We ran r2SCAN on CdZn4Se5 (space group R3m, #160) (remark: without LO-TO splitting) and found that its highest phonon wavenumber at q = 0 (without LO–TO splitting) is 240 cm-1.
We ran PBEsol+DMFT on Cs2CoRhS4 (space group Imm2, #44) and found that its largest local d moment surviving at long times in the paramagnet is 0.856 μ_B, its maximum equal-time d-shell moment is 1.653 μ_B and its mass enhancement m*/m is 1.707.
When CaMgAu2Si (space group I-4m2, #119) (same cell size and shape as CaMgAu2Al) is calculated with r2SCAN, the electron-phonon resistivity at 300 K is 34 μΩ·cm.
When Li2ReCl6 (space group R-3, #148) is calculated with r2SCAN+rVV10, the theoretical E_g is 1.7 eV.
We ran PBEsol on NbWB (space group Cmcm, #63) and found that its mean atomic volume is 13 Å³ per atom.
We ran HSE06 on CdNi2AuN (space group P4/mmm, #123) and found that its formation energy from the elements is 0.2 eV/atom.
We ran PBEsol on Sr2CuO2F (space group R-3m) and found that its theoretical E_g is 2.1 eV.
When Nb3B2 (space group P4/mbm, #127) is calculated with MACE-MPA-0 (machine-learned potential), the lowest q = 0 optical phonon frequency ν_opt (minus sign if imaginary) is 172.8 cm-1.